Simulation summary

Calculations on aluminum replacing hafnium complexed with tantalum replacing hafnium (AlHf–TaHf) in monoclinic hafnium dioxide in P21/c, #14 (charge -1, spin 1/2, about C1 symmetry, nucleus: Ta with 7 O at 2.02 to 2.23 Å, part of the defect and with the most spin) with PBEsol on HSE06 geometries (remark: transition-metal guests' couplings missed their lab check; the orbital term is left out, and may be large; the isotropic part lacks core polarization) yield a tantalum-181 axial hyperfine constant (A∥ − a)/2 of 67.0 MHz.